DFT results

Crystal, Space group, Case, Method, Remark, Result
MoCrC (11-20), "P3m1, No. 156", 5.9 Å thin film, TASK, doubtful, work function 3.74 eV
Sc5Cu4Al, "P4/mmm, No. 123", -, r2SCAN+D3(BJ)-ATM, -, electronic DOS in a window of about ±0.2 eV centered on the Fermi energy 0.627 states/eV per atom
Y2Pd2In, "P4/mbm, No. 127", -, vdW-DF-cx, -, electronic DOS in a window of about ±0.4 eV centered on the Fermi energy 0.601 states/eV per atom
TiV7, "R-3m, No. 166", "neutral Vac(V) (next to 1 Ti and 7 V), supercell of 32 atoms", SOGGA, -, electronic DOS in a window of about ±0.4 eV centered on the Fermi energy 1.560 states/eV per atom